Computed values

Sr2Bi2S5 (P-3m1, No. 164) / r²SCAN+rVV10 / static permittivity εs in the screened Coulomb potential of a point charge: 27.3
scheelite-type CaMoO4 (I41/a, No. 88) / r2SCAN / static permittivity εs in the screened Coulomb potential of a point charge: 10.8
SrZn(SeO3)2 (P21/c, No. 14) / r2SCAN / static permittivity εs in the screened Coulomb potential of a point charge: 7.3
KBaVS4 (Pnma) / r²SCAN+rVV10 / static permittivity εs in the screened Coulomb potential of a point charge: 11.4
pyrite-type CdO2 / r2SCAN / static permittivity εs in the screened Coulomb potential of a point charge: 9.2
AgMgGaTe3 (Cm, No. 8) / r²SCAN+rVV10 / static permittivity εs in the screened Coulomb potential of a point charge: 10.2
chalcopyrite ZnSiAs2 (I-42d) / r²SCAN+rVV10 / static permittivity εs in the screened Coulomb potential of a point charge: 12.5
SrIn2Te2Se2 (Cccm, No. 66) / r²SCAN+rVV10 / static permittivity εs in the screened Coulomb potential of a point charge: 13.7